Calculated properties

Formula  Space group  Theory  Result
ScIn₄AlN₆  Cm  GGA-PBE  shortest distance from Al to its first shell of neighbours 1.923 Å; longest distance from Al to its first shell of neighbours 2.004 Å
In₃AlN₄  C2/m  GGA-PBEsol  shortest distance from Al to its first shell of neighbours 2.061 Å; longest distance from Al to its first shell of neighbours 2.276 Å
Ga₃AlAs₂Bi₂  Pm  GGA-PBE  shortest distance from Al to its first shell of neighbours 2.573 Å; longest distance from Al to its first shell of neighbours 2.789 Å
GaAl2InO6  Cm  GGA-PBE  shortest distance from Al to its first shell of neighbours 1.789 Å; longest distance from Al to its first shell of neighbours 2.071 Å
InGaAl₂SbAs₃  Pm  GGA-PBEsol  shortest distance from Al to its first shell of neighbours 2.492 Å; longest distance from Al to its first shell of neighbours 2.598 Å
YGaAlN3  Cm  GGA-PBEsol  shortest distance from Al to its first shell of neighbours 1.884 Å; longest distance from Al to its first shell of neighbours 1.937 Å
Ga₂AlN₃  Cm  GGA-PBE  shortest distance from Al to its first shell of neighbours 1.899 Å; longest distance from Al to its first shell of neighbours 1.924 Å
Sc3AlN4  C2/m  GGA-PBE  shortest distance from Al to its first shell of neighbours 2.136 Å; longest distance from Al to its first shell of neighbours 2.186 Å
AlB₇N₈  Cm  GGA-PBE  shortest distance from Al to its first shell of neighbours 1.771 Å; longest distance from Al to its first shell of neighbours 1.814 Å
In₂GaAlN₄  P2₁  GGA-PBEsol  shortest distance from Al to its first shell of neighbours 1.877 Å; longest distance from Al to its first shell of neighbours 1.949 Å
GaAlAs₂  Cm  GGA-PBEsol  shortest distance from Al to its first shell of neighbours 2.459 Å; longest distance from Al to its first shell of neighbours 2.461 Å
NaLiAl₂O₄  Pc  GGA-PBE  shortest distance from Al to its first shell of neighbours 1.749 Å; longest distance from Al to its first shell of neighbours 1.807 Å
Ir₃AgCu₄Al₈  Cm  GGA-PBE  shortest distance from Al to its first shell of neighbours 2.436 Å; longest distance from Al to its first shell of neighbours 3.165 Å
MgAlSe₂I  P2/m  GGA-PBEsol  shortest distance from Al to its first shell of neighbours 2.473 Å; longest distance from Al to its first shell of neighbours 2.473 Å
CdAl₄O₇  C2/c  r²SCAN  shortest distance from Al to its first shell of neighbours 1.731 Å; longest distance from Al to its first shell of neighbours 1.801 Å
AlB₂N₂P  Cm  PBE+D3(BJ)  shortest distance from Al to its first shell of neighbours 1.792 Å
PtNi3Al4  Pm  GGA-PBEsol  shortest distance from Al to its first shell of neighbours 2.379 Å; longest distance from Al to its first shell of neighbours 2.955 Å
YInGa₂Al₂P₆  Cm  GGA-PBEsol  shortest distance from Al to its first shell of neighbours 2.337 Å; longest distance from Al to its first shell of neighbours 2.469 Å
In₅AlN₄P₂  Cm  GGA-PBE  shortest distance from Al to its first shell of neighbours 1.893 Å; longest distance from Al to its first shell of neighbours 2.039 Å
YGaAl2N4  C2/m  r²SCAN  shortest distance from Al to its first shell of neighbours 1.971 Å; longest distance from Al to its first shell of neighbours 2.253 Å
GaAlP₂  Cm  r²SCAN  shortest distance from Al to its first shell of neighbours 2.360 Å; longest distance from Al to its first shell of neighbours 2.375 Å
TaNbAl₆  C2/m  GGA-PBEsol  shortest distance from Al to its first shell of neighbours 2.702 Å; longest distance from Al to its first shell of neighbours 2.869 Å
RhCu₃Al₈  C2  DFT-LDA  shortest distance from Al to its first shell of neighbours 2.518 Å; longest distance from Al to its first shell of neighbours 3.227 Å
AlCl₃  C2/m  PBE+D3(BJ)  shortest distance from Al to its first shell of neighbours 2.329 Å; longest distance from Al to its first shell of neighbours 2.330 Å
Ga₅AlN₆  Cm  GGA-PBE  shortest distance from Al to its first shell of neighbours 1.905 Å; longest distance from Al to its first shell of neighbours 1.922 Å
AlInGa₆P₂As₆  Cm  DFT-LDA  shortest distance from Al to its first shell of neighbours 2.389 Å; longest distance from Al to its first shell of neighbours 2.451 Å
Mg₂GaAl₃O₈  Cm  GGA-PBEsol  shortest distance from Al to its first shell of neighbours 1.758 Å; longest distance from Al to its first shell of neighbours 2.038 Å
Sc₅AlN₆  C2/m  GGA-PBE  shortest distance from Al to its first shell of neighbours 2.168 Å; longest distance from Al to its first shell of neighbours 2.172 Å